Computed values

Cd2SSe(110) surface [I-42d], 4.2 Å film / HISS / ionization energy: 6.75 eV
Rh2NiAl4 [R-3m], (10-11) surface, 14.1 Å film / HSEsol / calculated band gap: 0.00 eV
InSc2N(001) surface [Cmcm], 4.5 Å film / HSE12 / density of states within about 0.2 eV of the Fermi level: 0.308 states/eV per atom
RaLi2GeSe4 [I-42m], neutral selenium vacancy defect, 32-atom cell, from the pure elements / r²SCAN / formation energy: 2.20 eV
Ba2SrRuO6 [R-3], N substituting for O, 1 in 24 / HISS (remark: not the ground state) / net spin moment of the cell: 7 μB / largest spin moment on one atom: 1.303 μB
MnRhCoZn [F-43m], (110) surface, 4.1 Å film / PBEsol / surface energy: 2.14 J/m²
MnS2 [R-3m], sheet, 2 layers / rev-vdW-DF2 / density of states within about 0.2 eV of the Fermi level: 0.428 states/eV per atom / spin polarisation near the Fermi level: -20.82 % / largest spin moment on one atom: 2.704 μB
HgCu2GeSSe3 [Cm], zinc substituting for copper, 1 in 8 / MACE-MPA-0 (machine-learned potential) / substitution energy: -0.52 eV
SiGeS4 [I41/a] / rev-vdW-DF2 / electron effective mass: 0.34 electron masses
NiCa2Te4O10Cl2 [P-1] / r2SCAN+rVV10 / largest spin moment on one atom: 1.639 μB
FeLa2LiO6 [R-3], beryllium substituting for iron, 1 in 4 / r²SCAN (remark: not the ground state) / calculated widest gap near the Fermi level: 0.997 eV / calculated gap between filled and empty levels: 0.997 eV
MnSrSi [P4/nmm] / r²SCAN / density of states within about 0.4 eV of the Fermi level: 0.628 states/eV per atom / spin polarisation near the Fermi level: -17.25 % / elastic constant C11: 6.84 GPa / elastic constant C12: -67.54 GPa / elastic constant C13: 20.13 GPa / elastic constant C33: 39.25 GPa